formula & method & remark & result \\
\hline
amorphous Zn66Si17W11Sn6 oxide & DFT (r2SCAN) & a learned potential made the glass & static relative permittivity 11.9 \\
Si49Te51 glass & r²SCAN+rVV10 & a learned potential made the glass & density 4.076 g/cc; E 26.8 GPa; mean coordination number ⟨r⟩ 2.99; per-atom formation energy 0.0512 eV atom⁻¹ \\
54SnO2-26ZnO-20MgO glass (mol%) & r²SCAN with HSE06's shift & a learned potential made the glass & refractive index n at λ = 633 nm 2.008 \\
50MgO-50SiO2 glass (mol%) & a learned potential & - & density 2.623 g/cc; number density of atoms 78.68 atoms/nm³; mean cation co-ordination number 4.386 \\
66.4Ta2O5-27.6TiO2-6Nb2O5 glass (mol%) & DFT (r2SCAN) & a learned potential made the glass & static relative permittivity 20.7 \\
amorphous Ta70La30 oxide & r²SCAN+rVV10 & a learned potential made the glass & density 7.524 g/cc; E 93.8 GPa; mean number of nearest neighbours around a cation 6.32; mean bond length ⟨d⟩ 2.167 Å; per-atom formation energy -3.29 eV atom⁻¹ \\
Hf0.66Y0.34O1.114N0.477 glass & r²SCAN with HSE06's shift & a learned potential made the glass & calculated Tauc band gap 3.72 eV; refractive index n at λ = 633 nm 2.271 \\
amorphous Ta66Si26Nb8 oxide & r²SCAN+rVV10 & a learned potential made the glass & density 5.942 g/cc; E 83.0 GPa; mean number of nearest neighbours around a cation 5.07; mean bond length ⟨d⟩ 1.872 Å; per-atom formation energy -2.98 eV atom⁻¹ \\